orthorhombic MgPbSn2Te4 [Imma, no. 74], Imma order with 62% unlike pairs
functional: GAM
E_f: -0.20 eV atom⁻¹

FrAg2CuSe2 [C2/m]
functional: r²SCAN
E_f: -0.51 eV atom⁻¹

Ba2Fe2OSe2Br2 [I4/mmm]
functional: HSE06
E_f: -1.61 eV atom⁻¹

hexagonal Hf3AuCu2Zn3 [P-62m, no. 189]
functional: WC
remark: doubtful: it includes the strain energy of another functional's geometry
E_f: -0.30 eV atom⁻¹

tetragonal ordered Cs0.5Na1.5S [P-4m2, no. 115]
functional: r²SCAN
E_f: -1.11 eV atom⁻¹

Cr2Ru [Fd-3m]
functional: OFR2
E_f: 0.06 eV atom⁻¹

hexagonal Ti6Ge2Si [P-62m, no. 189]
functional: r²SCAN
E_f: -0.71 eV atom⁻¹

rhombohedral Cd7S2Se2Te3 [R-3m, no. 166]
functional: r²SCAN
E_f: -0.52 eV atom⁻¹

SrPdAl3 [I4mm]
functional: r²SCAN+rVV10+SOC
E_f: -0.55 eV atom⁻¹

orthorhombic ordered Cd0.5Zn0.5CuO2 [Cmmm, no. 65]
functional: LDA
E_f: -1.18 eV atom⁻¹

trigonal Mg2Zr4CN [P-3m1, no. 164]
functional: RPA@r²SCAN
E_f: -0.71 eV atom⁻¹

GaAlSTeSe [P1], P1 order with 36% unlike pairs
functional: r²SCAN+D3(BJ)
remark: doubtful: it includes the strain energy of another functional's geometry
E_f: -0.77 eV atom⁻¹

rhombohedral Pt3TeSe5 [R3, no. 146]
functional: MACE-MPA-0 (machine-learned potential)
remark: doubtful: it includes the strain energy of another functional's geometry
E_f: -0.37 eV atom⁻¹

rhombohedral ordered Cd0.4Hg0.2Zn0.4Te [R3m, no. 160], R3m order with 10% unlike pairs
functional: r²SCAN
E_f: -0.47 eV atom⁻¹

hexagonal SrVB4 [P6/mmm, no. 191]
functional: RPA@r²SCAN
E_f: -0.32 eV atom⁻¹

monoclinic Mn5Ge2 [C2/c, no. 15]
functional: PBEsol
remark: doubtful
E_f: -0.05 eV atom⁻¹

triclinic Zn3P2O8 [P-1, no. 2]
functional: r²SCAN
E_f: -2.12 eV atom⁻¹
experimental value: Zn3P2O8 (phase not stated): formation enthalpy = -2892 kJ/mol (298 K)

cubic NiAl2 [Fm-3m, no. 225]
functional: HSE06
E_f: -0.49 eV atom⁻¹

hexagonal CsGdO2 [P63/mmc, no. 194]
functional: SOGGA
E_f: -2.65 eV atom⁻¹

orthorhombic La2Rh2PdGa3 [Amm2, no. 38]
functional: r²SCAN
E_f: -0.90 eV atom⁻¹

InSeO3F [P-1]
functional: SevenNet-l3i5+D3(BJ) (machine-learned potential)
E_f: -1.46 eV atom⁻¹

monoclinic Hf2CoSi2 [C2/m, no. 12]
functional: MACE-MPA-0 (machine-learned potential)
E_f: -0.86 eV atom⁻¹

Pt3NiGe4 [Pm]
functional: PBEsol
E_f: -0.47 eV atom⁻¹

tetragonal Mn2B [I4/mcm, no. 140]
functional: r²SCAN
E_f: -0.13 eV atom⁻¹
experimental value: formation enthalpy = -91.6 kJ/mol (tetragonal, 298 K)

Rh3Ni3Ru2Al8 [P4/mmm], P4/mmm order with 67% unlike pairs
functional: HSE06
remark: doubtful: it includes the strain energy of another functional's geometry
E_f: -1.01 eV atom⁻¹

Nb3Cu5 [P4/mmm]
functional: PBEsol
E_f: 0.07 eV atom⁻¹

orthorhombic GdNi2Al5 [Immm, no. 71]
functional: PBEsol
E_f: -0.59 eV atom⁻¹

Pb4CGe3 [P3m1]
functional: LDA
remark: doubtful: it includes the strain energy of another functional's geometry
E_f: 0.64 eV atom⁻¹

monoclinic ordered Zr0.8Ti0.2Se [C2/m, no. 12]
functional: SevenNet-0 (machine-learned potential)
E_f: -1.11 eV atom⁻¹

trigonal Li7Ag2 [P-31m, no. 162]
functional: r²SCAN
E_f: -0.07 eV atom⁻¹

B1 InP
functional: PET-OMAD-S (machine-learned potential)
E_f: -0.02 eV atom⁻¹
experimental value: InP (F-43m): formation enthalpy = -88.7 kJ/mol, or -0.46 eV/atom (298 K)

cubic Fe7InN2 [Fm-3m, no. 225]
functional: PBEsol
E_f: -0.10 eV atom⁻¹